interstitial B at the Σ3 (112)[1-10] symmetric tilt grain boundary in fluorite CoSi2, with 0.96 solute atoms per square nanometre by RPBE (remark: not checked against measurements) -> segregation energy from the same sort of site in bulk CoSi$_2$ (negative if bound) at the most stable site -1.41 eV